DFT results

Within r²SCAN, Y4InAl3 (P4/mmm) is found to have an ε2 at 0.5 eV excluding the intraband (Drude) term of 18, an ε2 at 0.75 eV excluding the intraband (Drude) term of 15, an ε2 at 1 eV excluding the intraband (Drude) term of 25, an ε2 at 1.25 eV excluding the intraband (Drude) term of 33, an ε2 at 1.5 eV excluding the intraband (Drude) term of 39 and an ε2 at 2 eV excluding the intraband (Drude) term of 29.
Within r²SCAN, Y8P4S3 (C2/m) is found to have an ε2 at 3 eV excluding the intraband (Drude) term of 5.2 and an ε2 at 5 eV excluding the intraband (Drude) term of 6.8.
Within r²SCAN, LuNi₄B (P6/mmm) is found to have an ε2 at 0.5 eV excluding the intraband (Drude) term of 81, an ε2 at 0.75 eV excluding the intraband (Drude) term of 65, an ε2 at 1 eV excluding the intraband (Drude) term of 48, an ε2 at 1.25 eV excluding the intraband (Drude) term of 31, an ε2 at 1.5 eV excluding the intraband (Drude) term of 27 and an ε2 at 2 eV excluding the intraband (Drude) term of 25.
TiCoPdSn (I4̄m2) was studied in r²SCAN, where its ε2 at 3 eV excluding the intraband (Drude) term equals 22 and its ε2 at 5 eV excluding the intraband (Drude) term equals 10.
Within r²SCAN, LaMgRu (Cmce) is found to have an ε2 at 3 eV excluding the intraband (Drude) term of 14 and an ε2 at 5 eV excluding the intraband (Drude) term of 6.4.
NbPdAl (Cmcm) was studied in r²SCAN, where its ε2 at 3 eV excluding the intraband (Drude) term equals 15 and its ε2 at 5 eV excluding the intraband (Drude) term equals 9.7.
Within r²SCAN, Sr₂Pd₃Zn₅ (Ibam) is found to have an ε2 at 3 eV excluding the intraband (Drude) term of 6.0 and an ε2 at 5 eV excluding the intraband (Drude) term of 3.4.
Within r²SCAN, Bi₄Au₃O₁₂ (Im3̄) is found to have an ε2 at 3 eV excluding the intraband (Drude) term of 4.2 and an ε2 at 5 eV excluding the intraband (Drude) term of 4.5.